Calculated properties

[LAK ΔSCF on r2SCAN geometries] amorphous InGaZnO_x (In/Ga/Zn molar ratio 2/1/2), Zn atom (neighbours O at 1.99, 2.03, 2.06, 2.12 and 2.18 Å; nearest metal Ga at 2.90 Å), defect-free, melt-quenched sample 1 (remark: not checked against measurements; a learned potential made the glass): ΔEB(Zn 2p) with respect to the pristine-film Zn average = -0.21 eV
[optB88-vdW//rev-vdW-DF2] reaction Al(N(CH3)2)2(Cp)* → Al(N(CH3)2)2* + (Cp)* on Al-terminated RuAl(100) (remark: this method puts whole depositions too far uphill): reaction energy relative to isolated adsorbed species, without coadsorbate interactions = 0.16 eV
[r2SCAN with semicore states] amorphous InGaZnO_x (In/Ga/Zn molar ratio 1/1/2), O atom (bonded to 2 In and 1 Zn at 1.92 to 2.08 Å), defect-free, melt-quenched sample 3 (remark: such values missed their lab check; a learned potential made the glass): electric quadrupole coupling constant C_Q of the O-17 nucleus = 4.63 MHz
[r²SCAN] low-density amorphous structure of InGaZnO4 at 5.53 grams per cubic centimetre, O atom (bonded to 3 In; 3.74 Å from the defect) at an O vacancy holding one H (charge -1; as H on metal; the missing O was bonded to 1 In, 1 Ga and 2 Zn; nearest metals Zn at 1.9 Å, Ga at 1.9 Å, In at 2.3 Å, Zn at 2.4 Å and Ga at 3.5 Å) (remark: not checked against measurements; a learned potential made the glass; it may ionize in a larger cell; metals trap two of the electrons, and in HSE06 such forms are almost never as stable as charge +1; without the cell's charged background, about 0.2 eV higher per unit of positive charge; with the core hole its sign may differ): O 1s BE shift (initial state only) vs. mean O BE of the defect-free film = -0.32 eV, initial-state O 1s core-level shift (CLS) from the same atom's binding energy in the pristine structure = -0.21 eV